Simulation summary

At the r²SCAN ΔSCF on r²SCAN+rVV10 geometries level, a P atom (bonded to N and 2 Ta of the surface) of reacted PCl3 (split into P (on N and Ta) and 3 × Cl (on Ta)) on bare cubic TaN(100), distorted (coverage 0.65 per nm²) (remark: not checked against measurements; the thin slab distorts; the surface is metastable, as it has a lower form; the slab is probably too thin, so it may be 0.4 eV off; other products may be lower) shows a shift in P 2p3/2 core ionisation energy (binding energy plus adsorbate-free surface work function) relative to phosphorus attached to 3 Cl in PCl3 gas of -7.60 eV, an initial-state P 2p3/2 binding energy shift (vs. P bound to 3 Cl in gaseous PCl3, work function of the adsorbate-free surface added) of -4.11 eV and a final-state (FS) term of the P 2p3/2 CLS (ref. P bound to 3 Cl in PCl3 gas, adsorbate-free surface WF added) of -3.49 eV.